Simulation summary

hexagonal osmium diboride by PET-OMAD-S (machine-learned potential) (remark: without LO-TO splitting) => maximum zone-center phonon frequency (no LO-TO splitting) 699 1/cm
MoTaCN (space group P4/mmm) by MACE-MPA-0 (machine-learned potential) => atomic volume 11 Å³ per atom
half-Heusler BiCoZr by DFT-PBEsol => hole eff. mass (directional harmonic avg.) 1.189 m₀, shear modulus (VRH average) 69.42 GPa, modulus of elasticity (Hill average) 177.6 GPa, stiffness matrix element C11 260.6 GPa, stiffness matrix element C12 70.39 GPa
cubic aluminum phosphide, at 2 GPa by DFT-PBEsol => calculated smallest direct gap 3.318 eV; vs lab value: AlP (zincblende, F-43m) at ambient pressure: smallest direct gap = 3.62 eV (300 K, excitonic gap, photoluminescence)
Pt (space group Fm-3m) by DFT-r2SCAN => room-temperature resistivity 10 μΩ·cm; vs lab value: resistivity = 10.6 μΩ cm (face-centered cubic)
antiperovskite Sc3AlC (space group Pm-3m) by DFT-PBEsol => calculated band gap 0.0 eV
magnesium germanium nitride (space group P3m1), +1.6% biaxial strain in the (0001) plane by DFT (LDA) => atomic volume 12 Å³ per atom
GaInP2 (space group P3m1) by PBEsol+D3 => atomic volume 23 Å³ per atom